Calculated properties

monoclinic Mg2Sb2Se3SI2 (Cm) / DFT-HSE06 (remark: doubtful: it includes the strain energy of another functional's geometry) / formation energy referenced to the C2/m phases of MgSbSe2I and MgSbS2I 0.707 meV/atom